First-principles data

| compound | case | theory | remark | result |
|---|---|---|---|---|
| initially clean Mo(110) surface with Br at a coverage of 7.2 × 10¹⁴ cm⁻² | recoil ejection of MoBr from the surface, whole-group outward normal kick of MoBr (shared ligands counted), surface bonds 10 Mo-Mo + 1 Mo-Br + 2 Br-Mo, Mo depth 2.07 Å below the highest atom, 0.84 nm² cell at 0 K | r²SCAN+rVV10 on r²SCAN geometries | the same calculation in r2SCAN missed its lab check on differences between elements' cohesive energies | frozen-atom removal energy (to take neutral MoBr far away with every atom frozen) 8.76 eV |
| reconstructed m-HfO₂(001) with S_O substitutions at 0.9 nm⁻², introduced after reconstruction of the bare surface | recoil ejection of Hf from the surface, surface-normal outward recoil, Hf with 5 Hf-O / 1 Hf-S bonds to the surface, 0.88 Å below the topmost atom, lateral cell 1.06 nm², 0 K | r2SCAN | not checked against measurements | frozen-atom removal energy (to take neutral Hf far away with every atom frozen) 23.19 eV |
| (111)-oriented Si slab terminated with one H per top atom and then given 2.6 Br-for-H substitutions per nm² | recoil ejection of SiBr from the surface, whole SiBr group kicked along the outward surface normal, 3 Si–Si bonds to the surface, group's Si atom 2.25 Å below the topmost atom, 1.15 nm² cell, 0 K | HSE06 on r²SCAN geometries | the same calculation in r2SCAN missed its lab check on differences between elements' cohesive energies | frozen-atom removal energy (to take neutral SiBr far away with every atom frozen) 6.42 eV |